Computed values

With PET-OMat-S+D3(BJ) (machine-learned potential), we obtain for ZnMg3CsPAs2 in No. 25 (remark: doubtful: the cell is unstable against strain in DFT) a Voigt–Reuss–Hill shear modulus of 21.66 GPa, an aggregate Young's modulus Y (VRH) of 53.59 GPa, a Poisson's ratio from the Hill-averaged bulk and shear moduli of 0.237, a longitudinal wave speed cL in a polycrystal of 4.036 km/s, a vt (polycrystal) of 2.370 km/s and a Debye temperature (elastic) of 269.9 K.

With PET-OMAD-S (machine-learned potential), we obtain for NbTiC2 in No. 187 a Voigt–Reuss–Hill shear modulus of 79.24 GPa, an aggregate Young's modulus Y (VRH) of 211.4 GPa and a Poisson's ratio from the Hill-averaged bulk and shear moduli of 0.334.

With SevenNet-l3i5+D3(BJ) (machine-learned potential), we obtain for GaRbSbH in No. 156 a Voigt–Reuss–Hill shear modulus of 12.12 GPa, an aggregate Young's modulus Y (VRH) of 31.56 GPa, a C11 of 49.72 GPa, a C12 of 19.64 GPa, a C13 of 17.72 GPa and a C33 of 34.24 GPa.

With SevenNet-l3i5 (machine-learned potential), we obtain for Cu2PtZr in No. 123 a Voigt–Reuss–Hill shear modulus of 36.67 GPa, an aggregate Young's modulus Y (VRH) of 100.1 GPa, a C11 of 175.9 GPa, a C12 of 137.0 GPa, a C13 of 94.89 GPa and a C33 of 137.6 GPa.